Task: estimate the GGA-PBE result for VAlBi in P3_112.
Answer: magnetic moment 0.24 μB/atom